Compound  Case  Method  Remark  Result
gas-phase reaction SBr → S + Br  -  ωB97M-V//PBE0-D3(BJ)  not checked against measurements  bond dissociation energy at 298 K (as an enthalpy) 241.3 kJ/mol; ΔG (298 K, 1 bar) 212 kJ/mol; ΔG (500 K, 1 bar) 192 kJ/mol; ΔG (700 K, 1 bar) 172 kJ/mol
BO adsorbed on the Mo(111) surface  -  RPBE//rev-vdW-DF2  the same calculation in rev-vdW-DF2 missed its lab check  E_form (ref. BH3(g), H2O(g), H2(g)) -2.28 eV
pair of neutral W and Pt atoms in vacuum  zero of energy at infinitely separated atoms, lowest electronic state obtained  scalar-relativistic ωB97M-V  not checked against measurements  interatomic potential at 0.45 Å 7597.9 eV; interatomic potential at 0.5 Å 5336.3 eV; interatomic potential at 0.6 Å 2699.5 eV; interatomic potential at 0.7 Å 1477.3 eV; interatomic potential at 0.8 Å 843.5 eV; interatomic potential at 0.9 Å 495.2 eV
hydrogenated a-Si containing 10 atomic percent hydrogen (represented by H12Si108)  one triplet O2 molecule, lowest-energy interstitial site of one cell, centre 2.51 Å from the nearest pristine host atom, shortest contact with the host O···H 2.53 Å  PBE0-D3(BJ) on r2SCAN+rVV10 geometries  not checked against measurements; a learned potential made the glass; the search can miss sites where the gas takes an electron or reacts; for the intact gas, which may also react with the glass; another electronic state may be lower  solution energy E_sol (gas-phase reference, negative = bound) -0.15 eV